Simulation summary

With DFT (r2SCAN), we obtain for a neutral N interstitial in TaFe4Zn [F-43m] (24-atom cell, from the pure elements) a ΔEf of 1.2 eV.
Calculations on the LiRhSe2 (10-10) surface [P-3m1] (9.8 Å thin film) with AM05 (remark: doubtful: it includes the strain energy of another functional's geometry) yield a surface energy per unit area of 0.8 J m⁻².
With DFT-LDA, we obtain for a Ti_V center in ordered VCl1.5Br1.5 [P-62m] (with 16.7% titanium) an electronic density of states near the Fermi level (within about 0.4 eV) of 0.641 states/eV per atom, a spin polarization P close to the Fermi level of 69.41 %, a net magnetic moment of the simulation cell (spin only) of 9.459 μB and a maximum atom-resolved spin moment of 1.841 μB.
Calculations on ordered Sr0.5Ca0.5Mg2AsP [Cmmm] with WC yield a calculated band-gap energy of 0.4 eV.
With DFT (PBEsol), we obtain for the D03 Fe3Ge (110) surface (8.0 Å thin film) a calculated band-gap energy of 0.0 eV.
With GW (G₀W₀@r2SCAN), we obtain for vanadium at the Se position in Li4SeO5 [C2/c] (1-in-4 replacement) a calculated largest Eg near the Fermi energy of 3.184 eV and a calculated occupied-unoccupied gap of 2.183 eV.
With DFT (PBEsol), we obtain for Hf substituting for Nb in TiNb2Mo3 [P4/mmm] (1 in 8) a ΔE_sub of 0.4 eV.
Calculations on Co12CuPd3 [P-6m2] with DFT (PBEsol) yield an electronic density of states near the Fermi level (within about 0.4 eV) of 0.982 states/eV per atom, a spin polarization P close to the Fermi level of -57.03 %, a maximum atom-resolved spin moment of 1.668 μB and a formation energy referenced to the P-6m2 phases of Co3Cu and Co3Pd of -8.357 meV per atom.
Calculations on TiRh3In2 [P4/mmm] with DFT (PBEsol) yield an electronic density of states near the Fermi level (within about 0.4 eV) of 0.566 states/eV per atom.
With optB88-vdW, we obtain for a Li_Ga center in BaZnGa [P-6m2] (1-in-8 replacement) an electronic density of states near the Fermi level (within about 0.4 eV) of 0.839 states/eV per atom.
With hybrid DFT (HSE06), we obtain for the (100) surface of TaNb5W2 [I4/mmm] (4.6 Å film) a calculated band-gap energy of 0.0 eV.
With DFT (r2SCAN), we obtain for Rh2ZnGe [Fm-3m] an electronic density of states near the Fermi level (within about 0.4 eV) of 0.477 states/eV per atom.